First-principles data

1. Ca6Mg2N in Fm-3m, no. 225: HSE06 (remark: doubtful: it includes the strain energy of another functional's geometry) ΔE_f -0.29 eV/atom
2. LaRhGa4Ge2 in P4/mmm, no. 123: PET-OMat-S (machine-learned potential) ΔE_f -0.51 eV/atom
3. Mg5STe4 in Imm2, no. 44: r²SCAN ΔE_f -1.15 eV/atom
4. LaAg in Pnma, no. 62: PBEsol ΔE_f -0.24 eV/atom
5. RbLiSnCl6 in P312, no. 149: SCAN (remark: doubtful: it includes the strain energy of another functional's geometry) ΔE_f -1.62 eV/atom
6. K3Ag3SbAs in R3m, no. 160: rev-vdW-DF2 (remark: doubtful: it includes the strain energy of another functional's geometry) ΔE_f -0.33 eV/atom
7. TaVMo2O11 in R3m, no. 160: vdW-DF-C09 ΔE_f -2.36 eV/atom
8. La8Al2Ge in C2/m, no. 12: HSE06 (remark: doubtful: it includes the strain energy of another functional's geometry) ΔE_f -0.34 eV/atom
9. RhPd3As8 in R-3, no. 148: SevenNet-0 (machine-learned potential) ΔE_f -0.39 eV/atom
10. Sb2SeS3 in Cm: r²SCAN+D3(BJ) ΔE_f -0.31 eV/atom
11. Hf6MnP2 in P-62m, no. 189: r²SCAN (remark: doubtful: it includes the strain energy of another functional's geometry) ΔE_f -0.69 eV/atom
12. RbCa2Cl5 in Immm, no. 71: BLYP+D3(BJ) (remark: doubtful: it includes the strain energy of another functional's geometry) ΔE_f -2.78 eV/atom
13. Ta3Ru4Al in P4/mmm, no. 123: MACE-MPA-0 (machine-learned potential) ΔE_f -0.50 eV/atom
14. Ta3TeSe5 in Cm, no. 8: HSE06+D3(BJ) ΔE_f -0.84 eV/atom
15. Zr5Fe4Co in P4/mmm, no. 123: r²SCAN+rVV10 (remark: doubtful: it includes the strain energy of another functional's geometry) ΔE_f -0.10 eV/atom
16. Y3NiIn2Ga3 in P-62m, no. 189: PBEsol ΔE_f -0.58 eV/atom